Computed values

## rhombohedral Mn₂SbPSe₆ (R3), +2.4% isotropic strain within the (0001) plane
rVV10 results
lattice parameter along the a axis: 6.717 Å
c lattice constant: 19.09 Å
density ρ: 4.920 g/cm^3
mean NN distance: 2.471 Å
shortest Se nearest-neighbour distance: 2.320 Å
longest Se bond length in the first coordination shell: 2.775 Å

## MgNiF4 (Cmmm)
PET-OMat-S (machine-learned potential) results
remark: without LO-TO splitting
highest Γ-point phonon frequency: 501 cm⁻¹

## antiperovskite Cr₃GaN (Pm3̄m), -3.6% biaxial strain parallel to (001), zero out-of-plane strain
PBE results
remark: without LO-TO splitting
highest Γ-point phonon frequency: 796 cm⁻¹

## hexagonal close-packed Al, initial structure: hcp
MACE-MPA-0 (machine-learned potential) results
bulk elastic modulus: 77 GPa
measured: Al (Fm-3m): bulk modulus = 75 GPa (pure, soft)

## Pb3HgS2Se2 (Cm)
LDA results
average electron effective mass: 0.28 m0

## VOCl, 2D form
r2SCAN results
VBM depth below vacuum: 5.80 eV

## monoclinic Cs₂Ge₂Cl₃Br₃ (Cm)
PBEsol results
speed of sound (shear waves, polycrystal): 1.581 km/s
Debye temperature derived from elastic moduli: 164.5 K

## TiNbCoAl3 (Amm2)
SevenNet-0 (machine-learned potential) results
remark: doubtful: it relaxed to a cell whose proportions differ from the given one's by over 8%
bulk elastic modulus: 150 GPa

## Sn3GeO8 (Cmmm), -1% uniaxial strain along [001]
PBE results
longest Sn bond length in the first coordination shell: 2.110 Å
mean transverse normal strain: 0.371 %

## BaPbZr2O6 (Pmm2), -1.5% biaxial strain in the (100) plane
PBEsol results
E(ε) − E(0): 6.553 meV/atom
average in-plane stress (σ_xx + σ_yy)/2 (tensile > 0): -4.834 GPa

## InGaO2 (R3m)
r2SCAN+rVV10 results
density of states N(E) averaged over approximately E_F ± 0.2 eV: 0.108 states/eV per atom

## tetragonal SbFeO₃ (P4mm)
rev-vdW-DF2 results
lattice parameter along the a axis: 3.654 Å
c lattice constant: 4.782 Å
density ρ: 5.868 g/cm^3
mean NN distance: 1.967 Å

## In2TeSe, sheet, -1% biaxial strain in its plane
LDA results
hole effective mass m_h* harmonically averaged over directions: 0.920 m0
E(ε) − E(0): 1.206 meV/atom
average in-plane stress (tensile positive): -0.339 N/m

## trigonal GeSiC₂ (P3m1), +1% isotropic strain within the (0001) plane
LDA results
E(ε) − E(0): 3.730 meV/atom
average in-plane stress (σ_xx + σ_yy)/2 (tensile > 0): 5.307 GPa

## monoclinic VTi₃Si₂Ge₂ (Pm)
PBEsol results
volume: 14.6 Å³/atom

## rhombohedral SbCl₃ (R3̄), at 1 gigapascals
r2SCAN+D3(BJ) results
volume: 29.7 Å³/atom

## CuAl7 (C2/m), at 6 GPa
PBEsol results
longest Cu bond length in the first coordination shell: 2.752 Å
volumetric change: -5.630 %

## tetragonal MoAl₂ (I4/mmm)
PBEsol results
density ρ: 5.493 g/cm^3
mean NN distance: 2.671 Å
lattice parameter along the a axis: 3.218 Å
c lattice constant: 8.750 Å
average distance from the Mo site to its 14 nearest neighbors: 2.871 Å

## monoclinic In₃P₂As (Cm)
PBEsol results
volume: 26.3 Å³/atom

## orthorhombic NbMoTe₄ (Pmma), at 2 gigapascals
rVV10 results
volume: 26.0 Å³/atom

## tetragonal Na₂MnNiO₄ (I4̄m2), -2.4% biaxial strain parallel to (100), zero out-of-plane strain
PBEsol results
total magnetic moment per atom: 0.43 μB/atom

## orthorhombic PbSnO₃ (Amm2), +2.25% biaxial strain parallel to (010), zero out-of-plane strain
PET-MAD-S 1.6 (machine-learned potential) results
remark: without LO-TO splitting
highest Γ-point phonon frequency: 596 cm⁻¹

## tetragonal Cs₅Cl₄I (P4/mmm)
LDA results
theoretical band gap: 3.69 eV

## orthorhombic W₂MoSi₆ (C222), +1.2% isotropic strain within the (100) plane
PBEsol results
wavenumber of the lowest-lying optical phonon at the Brillouin zone centre (negative if imaginary): 150.3 cm⁻¹